When Hf1 N3 Ta1 Ti1 (space group P3m1, No. 156) is calculated with PET-OMAD-S (machine-learned potential), the formation enthalpy is -1.67 eV per atom.
When SnO2 (space group P3121) is calculated with r2SCAN+D3(BJ) (remark: doubtful: it includes the strain energy of another functional's geometry), the formation enthalpy is -1.52 eV per atom. In experiments on SnO2 (tetragonal, P42/mnm), the formation enthalpy is -580.7 kJ/mol (298 K).
When Au1 Bi3 (space group P4/mmm, No. 123) is calculated with SevenNet-0 (machine-learned potential), the formation enthalpy is 0.08 eV per atom.
When GaSc2In2N5 (space group R3m) is calculated with PBE, the formation enthalpy is -0.59 eV per atom.
When Mg6Se5Te (space group P3m1) is calculated with SevenNet-0 (machine-learned potential), the formation enthalpy is -1.18 eV per atom.
When C1 Eu1 Se1 Zn2 (space group P3m1, No. 156) is calculated with PBE, the formation enthalpy is -0.28 eV per atom.
When caesium hexafluorozirconate (space group P-3m1, No. 164) is calculated with PBE (remark: doubtful: it includes the strain energy of another functional's geometry), the formation enthalpy is -3.43 eV per atom.
When Co3 Ru2 Si10 (space group I4/mmm, No. 139) is calculated with r2SCAN, the formation enthalpy is -0.36 eV per atom.
When TiZrMo4N6 (space group P3m1) is calculated with MACE-MPA-0 (machine-learned potential), the formation enthalpy is -0.68 eV per atom.
When tantalum(V) oxide (space group Pmmn, No. 59) is calculated with r2SCAN, the formation enthalpy is -3.07 eV per atom. Measurements on Ta2O5 (phase not stated) find a formation enthalpy of -2027 kJ/mol, or -3.0014 eV/atom.
When Si3C2Ge (space group P63mc) is calculated with PET-OMat-S (machine-learned potential), the formation enthalpy is 0.18 eV per atom.
We ran MACE-MPA-0 (machine-learned potential) on α-CTa<sub>2</sub> (space group P-3m1, No. 164) and found that its formation enthalpy is -0.64 eV per atom. Experiment gives it a formation enthalpy of -202.92 kJ/mol (298 K).
When θ-tantalum(III) nitride (space group P-6m2, No. 187) is calculated with AM05, the formation enthalpy is -1.47 eV per atom. When TaN (phase not stated) is measured, the formation enthalpy is -252.3 kJ/mol (298 K).
We ran PBEsol on thallium gallium ditelluride (space group R-3m, No. 166) and found that its formation enthalpy is -0.24 eV per atom.
We ran r2SCAN on ZrTa4C5 (space group R-3m) and found that its formation enthalpy is -0.81 eV per atom.
When K1 Li1 S2 (space group P6<sub>3</sub>/mmc, No. 194) is calculated with MACE-MPA-0+D3(BJ) (machine-learned potential), the formation enthalpy is -0.88 eV per atom.